According to optPBE-vdW, a neutral Sn-on-Zn antisite in TiNbZnSn (space group Pmmm) (32-atom cell, from the pure elements) (remark: doubtful: it includes the strain energy of another functional's geometry) has a formation energy of 1.0 eV.

At the r²SCAN level, a neutral missing Co atom (site 1 of 2) in G-phase Al<sub>16</sub>Co<sub>7</sub>Ti<sub>6</sub> (29-atom host supercell, chemical potentials taken from the elemental phases) shows a formation energy of 1.1 eV.

According to r²SCAN, a neutral Te-on-As antisite in CuIn2AsTe2 (space group I-4m2) (30-atom cell, from the pure elements) has a formation energy of 0.6 eV.

According to HSE, a neutral missing Mo atom in MoTa<sub>3</sub>W<sub>3</sub> (space group R3m, No. 160) (28-atom host supercell, chemical potentials taken from the elemental phases) (remark: doubtful: it includes the strain energy of another functional's geometry) has a formation energy of 5.4 eV.

At the r2SCAN+rVV10 level, neutral K on the Cs site in Cl<sub>6</sub>CsInK<sub>2</sub> (space group R3, No. 146) (40-atom host supercell, chemical potentials taken from the elemental phases) shows a formation energy of 0.1 eV.

According to PET-MAD-S 1.6 (machine-learned potential), a neutral missing Ba atom (site 1 of 2) in Ba<sub>6</sub>PdRh (space group C2/m, No. 12) (32-atom host supercell, chemical potentials taken from the elemental phases) has a formation energy of 1.6 eV.

According to HSE, neutral P on the Te site (site 2 of 2) in La<sub>8</sub>NP<sub>3</sub>Te<sub>4</sub> (space group R-3m, No. 166) (32-atom host supercell, chemical potentials taken from the elemental phases) (remark: doubtful: it includes the strain energy of another functional's geometry) has a formation energy of 0.5 eV.

According to optB88-vdW, a neutral missing Se atom (site 2 of 2) in Ag<sub>2</sub>Cr<sub>2</sub>NiSe<sub>6</sub> (space group C2/m, No. 12) (33-atom host supercell, chemical potentials taken from the elemental phases) (remark: doubtful: it includes the strain energy of another functional's geometry) has a formation energy of 1.6 eV.

At the rMS-RPBEl level, neutral interstitial H in GaHf<sub>3</sub>N (space group Cmcm, No. 63) (30-atom host supercell, chemical potentials taken from the elemental phases) (remark: doubtful: it includes the strain energy of another functional's geometry) shows a formation energy of -0.4 eV.

According to AM05, a neutral missing Pd atom in Al<sub>3</sub>Pd (space group Pnma, No. 62) (supercell of 32 atoms, under palladium-rich conditions) (remark: doubtful: it includes the strain energy of another functional's geometry) has a formation energy of 2.7 eV.

According to MACE-MPA-0 (machine-learned potential), neutral interstitial O in B1 tantalum carbide (supercell of 32 atoms, under carbon-rich conditions) has a formation energy of 2.4 eV.

At the r2SCAN+rVV10 level, neutral Si on the Ge site (site 8 of 9) in Ge<sub>9</sub>Si<sub>5</sub> (space group Cm, No. 8) (supercell of 42 atoms, under silicon-rich conditions) (remark: doubtful: it includes the strain energy of another functional's geometry) shows a formation energy of 0.0 eV.

At the BEEF-vdW level, a neutral Sc interstitial in PdScSi (space group P31m, No. 157) (27-atom host supercell, chemical potentials taken from the elemental phases) (remark: doubtful: it includes the strain energy of another functional's geometry) shows a formation energy of 3.6 eV.

At the r2SCAN-L level, a neutral missing Rb atom (site 2 of 2) in InO<sub>4</sub>Rb<sub>2</sub>Tl (space group P2/m, No. 10) (32-atom host supercell, chemical potentials taken from the elemental phases) (remark: doubtful: it includes the strain energy of another functional's geometry) shows a formation energy of 2.9 eV.

At the TM level, neutral interstitial C in Al<sub>9</sub>Co<sub>2</sub>Y<sub>3</sub> (space group Immm, No. 71) (28-atom host supercell, chemical potentials taken from the elemental phases) (remark: doubtful: it includes the strain energy of another functional's geometry) shows a formation energy of 0.3 eV.

At the HSE level, neutral interstitial B in InSrZn<sub>2</sub> (space group R3m, No. 160) (32-atom host supercell, chemical potentials taken from the elemental phases) (remark: doubtful: it includes the strain energy of another functional's geometry) shows a formation energy of 1.9 eV.

According to MACE-MPA-0 (machine-learned potential), neutral Ti on the Sb site in Sb<sub>2</sub>TaTi<sub>5</sub> (space group P-4m2, No. 115) (32-atom host supercell, chemical potentials taken from the elemental phases) has a formation energy of 1.6 eV.

According to HSE, neutral Ni on the Ti site in NiTi<sub>2</sub> (space group I4/mcm, No. 140) (supercell of 24 atoms, under nickel-rich conditions) (remark: doubtful: it includes the strain energy of another functional's geometry) has a formation energy of -0.6 eV.

According to vdW-DF2, a neutral missing Bi atom in BiF<sub>2</sub>O<sub>2</sub>Y (space group P-4m2, No. 115) (24-atom host supercell, chemical potentials taken from the elemental phases) (remark: doubtful: it includes the strain energy of another functional's geometry) has a formation energy of 4.7 eV.

According to MS0, a neutral As interstitial in Ca2Cu2AsSb (space group P-6m2) (24-atom cell, from the pure elements) (remark: doubtful: it includes the strain energy of another functional's geometry) has a formation energy of 1.7 eV.

At the PET-OMat-S (machine-learned potential) level, a neutral missing As atom (site 4 of 5) in Al<sub>5</sub>As<sub>5</sub>GaP (space group Pmm2, No. 25) (24-atom host supercell, chemical potentials taken from the elemental phases) shows a formation energy of 3.5 eV.

At the r²SCAN level, a neutral missing P atom in InPRb (space group C2/m, No. 12) (36-atom host supercell, chemical potentials taken from the elemental phases) shows a formation energy of 2.2 eV.

At the r²SCAN level, a neutral Nb-on-Ti antisite (site 1 of 2) in Ti3Ta2NbRu6 (space group I4/mmm) (24-atom cell, from the pure elements) shows a formation energy of 1.4 eV.

According to HSE, a neutral Hf vacancy in HfPtPd2 (space group P4/mmm) (32-atom cell, from the pure elements) (remark: doubtful: it includes the strain energy of another functional's geometry) has a formation energy of 4.4 eV.

According to PET-OMAD-S (machine-learned potential), a neutral S-on-Se antisite in Pb7S5Se2 (space group I4/mmm) (28-atom cell, from the pure elements) has a formation energy of -0.1 eV.

According to r²SCAN, a neutral missing Ge atom (10-fold site) in ordered TiSi<sub>0.5</sub>Ge<sub>1.5</sub> (space group C222, No. 21) (36-atom host supercell, chemical potentials taken from the elemental phases) has a formation energy of 1.4 eV.

According to r2SCAN+rVV10, neutral interstitial O in Ga<sub>3</sub>ZnZr<sub>2</sub> (space group R-3m, No. 166) (24-atom host supercell, chemical potentials taken from the elemental phases) has a formation energy of -1.9 eV.

According to PET-MAD-S 1.6 (machine-learned potential), a neutral Sb-on-Pd antisite (12-fold site) in Pd6Sb2P (space group P31m) (27-atom cell, from the pure elements) has a formation energy of 1.9 eV.

At the GGA-PBEsol level, neutral Pd on the Al site in AlPd<sub>5</sub>Pt<sub>2</sub> (space group Pbam, No. 55) (32-atom host supercell, chemical potentials taken from the elemental phases) shows a formation energy of 2.6 eV.

At the r2SCAN+SOC level, a neutral Ge vacancy in CaIr2Ge2 (space group I4/mmm) (25-atom cell, from the pure elements) (remark: doubtful: it includes the strain energy of another functional's geometry) shows a formation energy of 3.1 eV.

According to r²SCAN, neutral In on the Ti site in InPtTi<sub>6</sub> (space group Pm-3, No. 200) (32-atom host supercell, chemical potentials taken from the elemental phases) has a formation energy of 0.5 eV.

At the r2SCAN+D3(BJ) level, a neutral missing Ga atom (site 4 of 4) in Ga<sub>2</sub>In<sub>2</sub>Se<sub>3</sub>Te (space group Pm, No. 6) (32-atom host supercell, chemical potentials taken from the elemental phases) shows a formation energy of 1.9 eV.